Crystal & Case & Theory & Remark & Result \\
\hline
Mo(110), with half a layer of O in threefold hollows (2×1) & Zr atom (bonded to 3 N and 5 C, and to 2 O of the surface) of intact adsorbed ZrCp(NMe2)3, coverage 0.89 per nm² & PBEsol ΔSCF on r2SCAN+rVV10 geometries & its lab check passed, but had no case like this; its calibration, in a metal, may not carry over; at best metastable, as a reacted form is lower; less sure for a transition metal in a compound & BE(Zr 3d5/2) relative to the Fermi edge with single-line experimental calibration 180.75 eV \\
α-cristobalite SiO$_2$ (101) with silanol number α$_{OH}$ = 4.9 nm⁻² (single silanols) & Zr atom (bonded to 4 Cl, and to 2 O of the surface) of intact adsorbed ZrCl4, surface coverage 0.61 nm⁻² & r2SCAN ΔSCF on r2SCAN+rVV10 geometries & its lab check passed, but had no case like this; its calibration, in a metal, may not carry over; less sure for a transition metal in a compound & Zr 3d5/2 core-electron binding energy (CEBE) from the adsorbate-free substrate's vacuum level on a scale anchored to one measured line 188.15 eV \\
hydroxylated monoclinic ZrO2(-111), with 4.5 bridging OH per nm² & surface Zr atom (bonded to 6 O, and to Cl of the adsorbate; 1.5 Å below the adsorbate-free surface's top heavy atom) beside reacted SiH2Cl2 (split into SiH2 (on O) and 2 × Cl (on Zr)), coverage 0.75 per nm² & HSE06 ΔSCF on r2SCAN+rVV10 geometries & its lab check passed, but had no case like this; its calibration, in a metal, may not carry over; other products may be lower; less sure for a transition metal in a compound & Zr 3d5/2 core-electron binding energy (CEBE) from the adsorbate-free substrate's vacuum level on a scale anchored to one measured line 185.91 eV \\
gaseous dichlorobis(cyclopentadienyl)zirconium (ZrCp2Cl2) & Zr atom (bonded to 2 Cl and 10 C), free molecule & RPBE ΔSCF on r2SCAN+rVV10 geometries & its lab check passed, but lacked some of these elements; its calibration, in a metal, may not carry over; less sure for a transition metal in a compound & Zr 3d5/2 CEBE (vs. vacuum, calibrated to one measured line) 186.88 eV \\
a-HfO$_2$ (6.7 OH/nm²) & Zr atom (bonded to 4 N, and to O of the surface) of intact adsorbed Zr(NMe2)4, surface coverage 0.84 nm⁻² & r2SCAN ΔSCF on r2SCAN+rVV10 geometries & its lab check passed, but had no case like this; one small patch, and a learned potential made the glass; its calibration, in a metal, may not carry over; at best metastable, as a reacted form is lower; a bond of the surface opens; less sure for a transition metal in a compound & Zr 3d5/2 core-electron binding energy (CEBE) from the adsorbate-free substrate's vacuum level on a scale anchored to one measured line 185.18 eV \\
Si$_3$N$_4$(0001) (β phase, NH$_2$: 6.0 nm⁻², NH: 6.0 nm⁻²) & Zr atom (in C9H17N2Zr; bonded to 2 N and 5 C, and to N of the surface) of the adsorbed product of the step N-H* + ZrCp(NMe2)3 → N-Zr(C5H5)(NMe2)2* + HNMe2, surface coverage 0.67 nm⁻² & PBEsol ΔSCF on r2SCAN+rVV10 geometries & its lab check passed, but had no case like this; its calibration, in a metal, may not carry over; the product may have lower forms; less sure for a transition metal in a compound & Zr 3d5/2 core-electron binding energy (CEBE) from the adsorbate-free substrate's vacuum level on a scale anchored to one measured line 184.36 eV \\
hydroxylated α-Al2O3(0001), with 15.3 bridging OH per nm² & Zr atom (in C4H12N2Zr; bonded to 2 N, and to 3 O of the surface) of the adsorbed product of the step O-H* + O-Zr(NMe2)3* → (O)2Zr(NMe2)2* + HNMe2 (earlier: Zr(NMe2)4 binds at O-H and loses NMe2 as HNMe2), coverage 0.73 per nm² & PBEsol ΔSCF on r2SCAN+rVV10 geometries & its lab check passed, but had no case like this; its calibration, in a metal, may not carry over; the product may have lower forms; less sure for a transition metal in a compound & Zr 3d5/2 core-electron binding energy (CEBE) from the adsorbate-free substrate's vacuum level on a scale anchored to one measured line 184.58 eV \\
4H-SiC(0001) surface with one OH bonded to each topmost Si atom & Zr atom (in C8H26N4Zr; bonded to 4 N, and to 3 O of the surface) of reacted Zr(NMe2)4 (turned into C8H26N4Zr (with H2 from the slab, on O)), surface coverage 1.02 nm⁻² & PBEsol ΔSCF on r2SCAN+rVV10 geometries & its lab check passed, but had no case like this; an idealized termination; its calibration, in a metal, may not carry over; other products may be lower; less sure for a transition metal in a compound & Zr 3d5/2 core-electron binding energy (CEBE) from the adsorbate-free substrate's vacuum level on a scale anchored to one measured line 185.74 eV \\